According to PBEsol, CdN2 (space group Pna21) has a reciprocal of the direction-averaged inverse hole effective mass of 1.125 m_e.

According to LDA (VWN), Sc₂O₂S (scandium oxysulfide) (space group I4/mmm) has a reciprocal of the direction-averaged inverse hole effective mass of 0.620 m_e.